Task: estimate the ωB97X-D3(BJ) result for gaseous ScH(NMe2)2⁺ (doublet, cation of: bis(dimethylamido)hydridoscandium).
Answer: Sc–H distance (center to ligand) 1.806 angstrom, center-to-ligand d_min(Sc–N) 1.899 angstrom, longest Sc–N distance from the central atom to a ligand 2.235 angstrom, minimum H-Sc-N angle 113 degrees, θ_max(H–Sc–N) 123 degrees and angle N-Sc-N 124 degrees